Computed values

HSE06+D3(BJ) run on Sn2TeSe6 (P-31m) finished: calculated lowest direct band-gap energy E_dir = 1.619 eV
WC run on Mg2Cd3Se4Te (Imm2, no. 44) finished: calculated lowest direct band-gap energy E_dir = 0.921 eV
evGW0@r²SCAN run on CH4N2Te (Pnma, no. 62) finished: calculated lowest direct band-gap energy E_dir = 5.125 eV
HSE06 run on strontium hafnium selenide Sr2HfSe4 (P21/m, no. 11), using the Ba2HfSe4 cell parameters finished: calculated lowest direct band-gap energy E_dir = 3.126 eV